Relaxed structures from a DFT study of Al(C2H5) adsorbed on Al-terminated Al3Ti(110) precovered with 10.7 C per nm²

They can include metastable forms and reference structures, such as a clean host or a free molecule. Learned potentials proposed many of the starting structures, and made any amorphous part.

A slab (Al67C17H5Ti18), relaxed in rev-vdW-DF2 with the first 48 atoms held:
107
Lattice="10.842 0 0 -2.7105 12.9145 0 0 0 27.5" pbc="T T F"
Al 1.355 2.152 6
Al 4.066 2.152 6
Al 6.776 2.152 6
Al 9.487 2.152 6
Al -1.355 6.457 6
Al 1.355 6.457 6
Al 4.066 6.457 6
Al 6.776 6.457 6
Al -1.355 10.762 6
Al 1.355 10.762 6
Al 4.066 10.762 6
Al 6.776 10.762 6
Al 0 0 7.355
Ti 2.711 0 7.355
Al 5.421 0 7.355
Ti 8.132 0 7.355
Ti 0 4.305 7.355
Al 2.71 4.305 7.355
Ti 5.421 4.305 7.355
Al 8.132 4.305 7.355
Al 0 8.61 7.355
Ti 2.711 8.61 7.355
Al 5.421 8.61 7.355
Ti 8.131 8.61 7.355
Al 1.355 2.152 8.71
Al 4.066 2.152 8.71
Al 6.776 2.152 8.71
Al 9.487 2.152 8.71
Al -1.355 6.457 8.71
Al 1.355 6.457 8.71
Al 4.066 6.457 8.71
Al 6.776 6.457 8.71
Al -1.355 10.762 8.71
Al 1.355 10.762 8.71
Al 4.066 10.762 8.71
Al 6.776 10.762 8.71
Ti 0 0 10.066
Al 2.711 0 10.066
Ti 5.421 0 10.066
Al 8.132 0 10.066
Al 0 4.305 10.066
Ti 2.71 4.305 10.066
Al 5.421 4.305 10.066
Ti 8.132 4.305 10.066
Ti 0 8.61 10.066
Al 2.711 8.61 10.066
Ti 5.421 8.61 10.066
Al 8.131 8.61 10.066
Al -1.308 10.699 11.239
Al 4.056 6.464 11.294
Al 1.383 10.715 11.342
Al 4.108 10.715 11.261
Al 6.769 2.083 11.428
Al 4.074 2.206 11.363
Al 9.488 2.277 11.406
Al 1.361 6.501 11.422
Al 6.696 6.481 11.402
Al 6.808 10.726 11.368
Al 1.41 2.163 11.461
C 9.434 4.461 11.545
Al 9.425 6.682 11.57
Ti 5.505 4.259 12.682
Al 9.814 0.028 12.777
Al 0.164 8.534 12.809
Al 5.532 8.465 12.789
Al 1.688 12.854 12.798
Ti 0.164 4.282 12.856
Al 2.755 4.574 12.948
C 2.945 1.346 12.963
C 8.345 1.411 12.953
Ti -1.125 12.662 13.111
Ti 4.332 12.63 13.199
Al 8.183 4.545 13.256
C 1.272 5.901 13.434
C 6.682 5.869 13.431
C -1.45 7.572 13.547
Ti 3.101 9.598 13.507
Ti 8.48 9.588 13.476
Al 1.568 2.281 14.142
Al 6.921 2.278 14.101
C 4.049 7.779 14.112
C 4.24 4.215 14.243
Al 4.219 2.251 14.307
Al 7.621 7.282 14.326
C 1.357 9.062 14.268
C 5.628 0.798 14.384
C 0.204 0.871 14.35
Al 9.645 2.306 14.388
Al 4.906 6.044 14.411
C 6.712 9.045 14.412
C -1.326 11.007 14.408
C 9.724 4.27 14.472
Al 2.15 7.303 14.464
Al 6.163 10.989 14.481
Al -0.435 6.146 14.588
Al 0.579 10.766 14.705
C 4.2 10.872 14.717
Al 2.741 12.024 15.436
Al 8.229 12.127 15.414
Al 4.92 8.996 15.496
H 2.808 7.571 17.312
C 4.727 8.642 17.427
H 2.639 9.313 17.581
H 5.325 7.755 17.703
C 3.259 8.437 17.832
H 5.164 9.484 17.991
H 3.139 8.249 18.912

A slab (Al67C17H5Ti18), relaxed in rev-vdW-DF2 with the first 48 atoms held:
107
Lattice="10.842 0 0 -2.7105 12.9145 0 0 0 27.5" pbc="T T F"
Al 1.355 2.152 6
Al 4.066 2.152 6
Al 6.776 2.152 6
Al 9.487 2.152 6
Al -1.355 6.457 6
Al 1.355 6.457 6
Al 4.066 6.457 6
Al 6.776 6.457 6
Al -1.355 10.762 6
Al 1.355 10.762 6
Al 4.066 10.762 6
Al 6.776 10.762 6
Al 0 0 7.355
Ti 2.711 0 7.355
Al 5.421 0 7.355
Ti 8.132 0 7.355
Ti 0 4.305 7.355
Al 2.71 4.305 7.355
Ti 5.421 4.305 7.355
Al 8.132 4.305 7.355
Al 0 8.61 7.355
Ti 2.711 8.61 7.355
Al 5.421 8.61 7.355
Ti 8.131 8.61 7.355
Al 1.355 2.152 8.71
Al 4.066 2.152 8.71
Al 6.776 2.152 8.71
Al 9.487 2.152 8.71
Al -1.355 6.457 8.71
Al 1.355 6.457 8.71
Al 4.066 6.457 8.71
Al 6.776 6.457 8.71
Al -1.355 10.762 8.71
Al 1.355 10.762 8.71
Al 4.066 10.762 8.71
Al 6.776 10.762 8.71
Ti 0 0 10.066
Al 2.711 0 10.066
Ti 5.421 0 10.066
Al 8.132 0 10.066
Al 0 4.305 10.066
Ti 2.71 4.305 10.066
Al 5.421 4.305 10.066
Ti 8.132 4.305 10.066
Ti 0 8.61 10.066
Al 2.711 8.61 10.066
Ti 5.421 8.61 10.066
Al 8.131 8.61 10.066
Al 6.604 2.1 11.275
Al -1.355 6.501 11.297
Al 4.096 10.74 11.318
Al 6.807 10.738 11.345
Al -1.357 10.796 11.28
Al 1.262 2.087 11.352
Al 3.982 2.204 11.398
Al 1.46 6.371 11.356
Al 6.777 6.575 11.432
Al 1.295 10.75 11.374
Al 9.384 2.213 11.502
Al 4.12 6.675 11.542
C 9.465 4.385 11.6
Ti 5.787 4.267 12.693
Al 2.065 12.876 12.723
Ti 4.847 12.791 12.828
Ti 0.286 4.252 12.852
Al 5.556 8.737 12.87
Al 7.584 12.896 12.904
Al 2.898 4.612 13.018
Al 0.357 7.917 13.083
Ti 2.966 9.139 13.124
C 3.312 1.248 13.153
C 8.912 1.368 13.307
Al 8.438 4.559 13.423
C 6.935 5.872 13.395
Ti -0.688 12.525 13.361
C 1.336 5.955 13.468
C 4.092 7.466 13.535
C 4.369 10.709 13.458
Ti -1.904 9.537 13.578
Al 7.289 2.257 13.896
Al 1.853 2.243 13.979
C 7.05 9.128 14.075
C 6.093 0.719 14.183
Al 4.663 2.211 14.236
C 4.471 4.179 14.203
Al 7.727 7.338 14.393
C -1.163 7.647 14.412
Al 6.26 10.869 14.422
C 0.672 0.738 14.531
Al 5.15 6.062 14.477
C 1.526 8.88 14.524
Al 1.114 10.823 14.502
Al 10.12 2.22 14.571
C -0.869 4.156 14.634
Al 2.456 7.092 14.717
C -0.866 10.798 14.845
Al -0.161 5.943 14.906
Al 3.425 11.8 15.007
Al -2.362 11.952 15.525
Al -0.222 8.939 15.682
C -0.244 8.808 17.649
H 0.045 7.787 17.953
H -1.292 8.935 17.98
H 1.714 9.719 18.043
H 0.371 10.871 18.082
C 0.66 9.839 18.342
H 0.623 9.758 19.441

A slab (Al67C17H5Ti18), relaxed in rev-vdW-DF2 with the first 48 atoms held:
107
Lattice="10.842 0 0 -2.7105 12.9145 0 0 0 27.5" pbc="T T F"
Al 1.355 2.152 6
Al 4.066 2.152 6
Al 6.776 2.152 6
Al 9.487 2.152 6
Al -1.355 6.457 6
Al 1.355 6.457 6
Al 4.066 6.457 6
Al 6.776 6.457 6
Al -1.355 10.762 6
Al 1.355 10.762 6
Al 4.066 10.762 6
Al 6.776 10.762 6
Al 0 0 7.355
Ti 2.711 0 7.355
Al 5.421 0 7.355
Ti 8.132 0 7.355
Ti 0 4.305 7.355
Al 2.71 4.305 7.355
Ti 5.421 4.305 7.355
Al 8.132 4.305 7.355
Al 0 8.61 7.355
Ti 2.711 8.61 7.355
Al 5.421 8.61 7.355
Ti 8.131 8.61 7.355
Al 1.355 2.152 8.71
Al 4.066 2.152 8.71
Al 6.776 2.152 8.71
Al 9.487 2.152 8.71
Al -1.355 6.457 8.71
Al 1.355 6.457 8.71
Al 4.066 6.457 8.71
Al 6.776 6.457 8.71
Al -1.355 10.762 8.71
Al 1.355 10.762 8.71
Al 4.066 10.762 8.71
Al 6.776 10.762 8.71
Ti 0 0 10.066
Al 2.711 0 10.066
Ti 5.421 0 10.066
Al 8.132 0 10.066
Al 0 4.305 10.066
Ti 2.71 4.305 10.066
Al 5.421 4.305 10.066
Ti 8.132 4.305 10.066
Ti 0 8.61 10.066
Al 2.711 8.61 10.066
Ti 5.421 8.61 10.066
Al 8.131 8.61 10.066
Al -1.351 6.51 11.308
Al -1.365 10.611 11.284
Al 1.301 10.827 11.322
Al 4.049 10.799 11.258
Al 6.646 2.037 11.362
Al 1.301 2.11 11.373
Al 6.767 6.595 11.435
Al 3.996 2.153 11.477
Al 9.311 2.237 11.484
Al 1.412 6.475 11.477
Al 4.101 6.621 11.517
Al 6.808 10.821 11.453
C 9.463 4.391 11.618
Ti 5.834 4.281 12.689
Al -0.037 8.55 12.818
Al 2.354 12.894 12.785
Ti 0.252 4.209 12.948
Al 5.501 8.785 12.922
Ti 2.86 9.063 12.871
Ti -0.328 12.544 12.861
Ti 5.116 12.622 12.878
Al 2.916 4.482 13.046
Al 10.535 0.658 13.177
C 4.171 10.696 13.269
C 3.479 1.241 13.358
C 1.414 5.828 13.444
C 6.921 5.934 13.427
Al 8.428 4.626 13.453
C 4.044 7.465 13.465
C 6.945 11.786 13.476
Ti 8.291 10.274 13.829
Al 7.636 2.191 13.988
Al 1.906 2.187 14.122
C 6.335 0.756 14.182
Al 4.908 2.24 14.246
C 4.533 4.189 14.207
Al 7.738 7.487 14.277
C -1.23 7.864 14.275
C 1.439 8.977 14.295
Al 5.109 6.099 14.385
Al 1.33 10.956 14.42
Al 2.355 7.178 14.537
C 6.729 9.081 14.455
C -0.694 11.126 14.509
C -0.867 4.451 14.657
Al -0.187 6.234 14.666
Al 5.748 10.713 14.803
C 0.439 1.278 15.027
Al 9.859 2.608 15.207
Al 3.566 11.941 15.189
Al -0.296 9.184 15.443
Al -1.98 12.342 15.414
C -0.35 9.214 17.419
H -1.417 9.205 17.712
H 0.063 8.258 17.789
H -0.029 11.362 17.757
H 1.448 10.394 17.861
C 0.371 10.389 18.095
H 0.274 10.368 19.193

A slab (Al67C17H5Ti18), relaxed in rev-vdW-DF2 with the first 48 atoms held:
107
Lattice="10.842 0 0 -2.7105 12.9145 0 0 0 27.5" pbc="T T F"
Al 1.355 2.152 6
Al 4.066 2.152 6
Al 6.776 2.152 6
Al 9.487 2.152 6
Al -1.355 6.457 6
Al 1.355 6.457 6
Al 4.066 6.457 6
Al 6.776 6.457 6
Al -1.355 10.762 6
Al 1.355 10.762 6
Al 4.066 10.762 6
Al 6.776 10.762 6
Al 0 0 7.355
Ti 2.711 0 7.355
Al 5.421 0 7.355
Ti 8.132 0 7.355
Ti 0 4.305 7.355
Al 2.71 4.305 7.355
Ti 5.421 4.305 7.355
Al 8.132 4.305 7.355
Al 0 8.61 7.355
Ti 2.711 8.61 7.355
Al 5.421 8.61 7.355
Ti 8.131 8.61 7.355
Al 1.355 2.152 8.71
Al 4.066 2.152 8.71
Al 6.776 2.152 8.71
Al 9.487 2.152 8.71
Al -1.355 6.457 8.71
Al 1.355 6.457 8.71
Al 4.066 6.457 8.71
Al 6.776 6.457 8.71
Al -1.355 10.762 8.71
Al 1.355 10.762 8.71
Al 4.066 10.762 8.71
Al 6.776 10.762 8.71
Ti 0 0 10.066
Al 2.711 0 10.066
Ti 5.421 0 10.066
Al 8.132 0 10.066
Al 0 4.305 10.066
Ti 2.71 4.305 10.066
Al 5.421 4.305 10.066
Ti 8.132 4.305 10.066
Ti 0 8.61 10.066
Al 2.711 8.61 10.066
Ti 5.421 8.61 10.066
Al 8.131 8.61 10.066
Al 4.099 2.237 11.348
Al 4.029 6.449 11.265
Al -1.355 10.66 11.307
Al 1.349 10.692 11.335
Al 4.055 10.695 11.275
Al 6.711 10.756 11.279
Al 6.786 2.079 11.424
Al 1.435 2.22 11.442
Al 9.498 2.25 11.397
Al 6.722 6.469 11.394
C 9.444 4.425 11.544
Al 1.332 6.558 11.5
Al -1.39 6.647 11.57
Ti 5.52 4.286 12.698
Al 7.116 12.884 12.711
Al 5.37 8.324 12.794
Ti -1.049 12.733 12.848
Al 1.746 12.889 12.766
C 3.008 1.39 12.92
Ti 0.16 4.227 12.883
C 8.382 1.374 12.966
Al 2.761 4.585 13.015
Al -0.083 8.692 12.959
Ti 8.132 9.061 13.013
Al 8.204 4.514 13.234
Ti 4.36 12.606 13.196
C 6.666 5.805 13.361
C 1.237 5.854 13.485
C 9.267 7.385 13.549
Ti 3.022 9.582 13.543
C -1.337 10.659 13.451
Al 1.599 2.191 14.15
Al 6.954 2.254 14.094
C 0.3 0.665 14.234
C 3.97 7.724 14.155
Al 4.232 2.265 14.332
C 4.27 4.226 14.273
C 1.263 9.073 14.332
Al 6.17 10.862 14.341
C 5.644 0.803 14.375
Al 9.735 2.169 14.359
C 6.632 8.914 14.351
C 9.71 4.139 14.481
Al 2.061 7.305 14.468
Al 0.484 10.842 14.488
Al -0.508 6.049 14.617
Al 5 6.02 14.638
Al 7.526 7.095 14.624
C 4.187 10.859 14.683
Al -2.365 11.7 15.011
Al 2.718 12.022 15.403
Al 4.887 8.947 15.504
H 2.902 7.453 17.401
H 2.501 9.181 17.449
C 4.663 8.767 17.456
H 5.351 7.997 17.843
C 3.212 8.427 17.826
H 4.964 9.717 17.933
H 3.061 8.352 18.916

A slab (Al66C15Ti18), relaxed in rev-vdW-DF2 with the first 48 atoms held:
99
Lattice="10.842 0 0 -2.7105 12.9145 0 0 0 27.5" pbc="T T F"
Al 1.355 2.152 6
Al 4.066 2.152 6
Al 6.776 2.152 6
Al 9.487 2.152 6
Al -1.355 6.457 6
Al 1.355 6.457 6
Al 4.066 6.457 6
Al 6.776 6.457 6
Al -1.355 10.762 6
Al 1.355 10.762 6
Al 4.066 10.762 6
Al 6.776 10.762 6
Al 0 0 7.355
Ti 2.711 0 7.355
Al 5.421 0 7.355
Ti 8.132 0 7.355
Ti 0 4.305 7.355
Al 2.71 4.305 7.355
Ti 5.421 4.305 7.355
Al 8.132 4.305 7.355
Al 0 8.61 7.355
Ti 2.711 8.61 7.355
Al 5.421 8.61 7.355
Ti 8.131 8.61 7.355
Al 1.355 2.152 8.71
Al 4.066 2.152 8.71
Al 6.776 2.152 8.71
Al 9.487 2.152 8.71
Al -1.355 6.457 8.71
Al 1.355 6.457 8.71
Al 4.066 6.457 8.71
Al 6.776 6.457 8.71
Al -1.355 10.762 8.71
Al 1.355 10.762 8.71
Al 4.066 10.762 8.71
Al 6.776 10.762 8.71
Ti 0 0 10.066
Al 2.711 0 10.066
Ti 5.421 0 10.066
Al 8.132 0 10.066
Al 0 4.305 10.066
Ti 2.71 4.305 10.066
Al 5.421 4.305 10.066
Ti 8.132 4.305 10.066
Ti 0 8.61 10.066
Al 2.711 8.61 10.066
Ti 5.421 8.61 10.066
Al 8.131 8.61 10.066
Al -1.325 10.696 11.221
Al 4.07 2.194 11.342
Al 1.32 10.711 11.283
Al 4.129 10.668 11.303
Al 6.814 10.715 11.341
Al 6.804 2.163 11.405
Al 9.514 2.236 11.381
Al 1.335 6.401 11.432
Al 6.659 6.471 11.398
Al 1.418 2.116 11.478
C 9.441 4.393 11.541
Al 3.998 6.567 11.498
Al 9.383 6.612 11.551
Ti 5.501 4.203 12.695
Al 1.588 12.814 12.691
Al 0.127 8.368 12.837
Al 5.467 8.54 12.827
Al 7.072 12.906 12.778
C 8.351 1.433 12.894
Ti 0.117 4.165 12.905
Al 2.716 4.445 12.943
Ti 4.281 12.739 12.87
C 2.866 1.282 12.963
Ti 2.847 9.117 13.017
Al 8.153 4.429 13.214
Ti -1.163 12.548 13.166
C 6.648 5.758 13.397
Ti 8.485 9.476 13.39
C 1.219 5.758 13.455
C -1.489 7.444 13.546
C 3.917 7.393 13.467
C 4.063 10.729 13.558
C 5.604 0.662 14.231
Al 1.488 2.16 14.163
Al 6.918 2.174 14.166
C 4.22 4.099 14.221
Al 4.205 2.141 14.261
Al 7.543 7.208 14.294
C 1.371 8.848 14.304
C 6.755 8.978 14.251
C 0.116 0.758 14.396
Al 5.894 10.718 14.433
Al 9.552 2.212 14.474
C 9.662 4.185 14.471
Al 4.877 5.975 14.47
Al 2.201 7.082 14.505
C -1.385 10.88 14.452
Al -0.491 6.041 14.574
Al 0.531 10.558 14.669
Al 2.809 11.689 14.947
Al 8.014 11.932 15.327
